formula	system	theory	remark	result
O-terminated TiN(111) (1 ML of O on the sites of the next N layer, with H on one third of the O atoms)	Si atom (in SiH3; bonded to 3 H, and to O of the surface) of the adsorbed product of the step O-H* + SiH3(NiPr2) → O-SiH3* + HNiPr2, θ = 1.08 nm⁻²	r2SCAN ΔSCF on r2SCAN+rVV10 geometries	not checked against measurements; an idealized termination; the product may have lower forms	core-level Si 2p3/2 binding-energy shift (relative to Si bonded to 3 H and N in gaseous SiH3(NiPr2), after adding the adsorbate-free surface's work function) -1.21 eV; initial-state part of the Si 2p3/2 shift (relative to Si bonded to 3 H and N in gaseous SiH3(NiPr2), after adding the adsorbate-free surface's work function) 0.38 eV; final-state (screening) part of the Si 2p3/2 shift (relative to Si bonded to 3 H and N in gaseous SiH3(NiPr2), after adding the adsorbate-free surface's work function) -1.59 eV
uncovered (111) face of iridium	Si atom (in a molecule with no bond to the surface; bonded to 3 H and N) of intact adsorbed SiH3(NiPr2), θ = 0.98 nm⁻²	RPBE ΔSCF on r2SCAN+rVV10 geometries	not checked against measurements; at best metastable, as a reacted form is lower; the hole is probably overscreened in this small cell	core-level Si 2p3/2 binding-energy shift (relative to Si bonded to 3 H and N in gaseous SiH3(NiPr2), after adding the adsorbate-free surface's work function) -0.37 eV
fluorinated (-111) surface of monoclinic HfO2 with 18.3 F atoms per nm²	Si atom (bonded to 4 F) of intact adsorbed SiF4, θ = 0.76 nm⁻²	PBEsol ΔSCF on r2SCAN+rVV10 geometries	not checked against measurements; the surface is metastable, as it has a lower form	core-level Si 2p3/2 binding-energy shift (relative to Si bonded to 4 F in gaseous SiF4) -0.37 eV
uncovered (111) face of copper	Si atom (in BrH2Si; bonded to 2 H and Br, and to 3 Cu of the surface) of reacted SiH2Br2 (split into BrH2Si (on Cu) and Br (on Cu)), θ = 1.14 nm⁻²	r2SCAN ΔSCF on r2SCAN+rVV10 geometries	not checked against measurements; other products may be lower	core-level Si 2p3/2 binding-energy shift (relative to Si bonded to 2 H and 2 Br in gaseous SiH2Br2, after adding the adsorbate-free surface's work function) -3.44 eV; initial-state part of the Si 2p3/2 shift (relative to Si bonded to 2 H and 2 Br in gaseous SiH2Br2, after adding the adsorbate-free surface's work function) -0.38 eV; final-state (screening) part of the Si 2p3/2 shift (relative to Si bonded to 2 H and 2 Br in gaseous SiH2Br2, after adding the adsorbate-free surface's work function) -3.06 eV